Simulation summary

Crystal & Space group & Case & Functional & Result \\
\hline
YScAlN3 & P3m1 & - & RPBE & calculated energy band gap 0.4 eV \\
cubic Li2Mg & Fd-3m & -1% biaxial strain in the (001) plane & DFT (r2SCAN) & frequency of the lowest Γ-point optical mode (negative values denote imaginary frequencies) 62.80 cm-1 \\
hexagonal PdPtSi & P63/mmc & on the lattice of PtNiSi & DFT-PBE & average nearest-neighbor distance 2.438 Å; avg. NN distance at the Pd site (3 neighbors) 2.309 Å \\
trigonal Hg2SbI & P3m1 & on the lattice of Hg2AsI & DFT (r2SCAN) & density of states within about 0.2 eV of the Fermi energy 0.355 states/eV per atom; mean Fermi speed 7.636 10⁵ m/s \\
tetragonal ordered Cd0.5Hg0.5O & P4/mmm & +2.4% biaxial strain in the (001) plane & MACE-MPA-0 (machine-learned potential) & elastic strain energy 4.094 meV atom⁻¹; mean biaxial stress (tension positive) 1.878 GPa \\
ZrSi5C3Ge3 & Pm & at 16 GPa & DFT-PBEsol & average volume per atom 13 A^3/atom \\
orthorhombic Hf2SrBaO6 & Pmm2 & - & DFT-PBE & calculated energy band gap 3.6 eV \\
hexagonal AlC6 & P6/mmm & - & DFT-PBE & average volume per atom 14 A^3/atom \\